DFT results

At the r2SCAN level, NaLi5TePo2 (space group Imm2, #44) shows an average ε_∞ of 4.882 and a mean long-wavelength refractive index of 2.209.